| Formula | Symmetry | Case | Functional | Result | observed |
|---|---|---|---|---|---|
| PbS | Cmcm, no. 63 | at 4 gigapascals | RS-DDH | onset of strong absorption (10 per μm) 2.016 eV; reflectance at 589 nm 43.98 %; refractive index at 589 nm 4.850; refractive index at 193 nm 1.273; extinction coefficient at 193 nm 2.139 | PbS (Fm-3m) at ambient pressure: refractive index 3.88 (at 413.3 nm) |
| S$_{2}$Se$_{4}$Sn$_{2}$Zr | Cm, no. 8 | - | r2SCAN+D3(BJ) | energy of formation -0.84 eV per atom | - |